Simulation summary

Task: estimate the r²SCAN result for AlB<sub>2</sub>P<sub>2</sub>As in I-4m2 ((001) biaxial strain, ε = +2%).
Answer: volume 15.5 Å³ per atom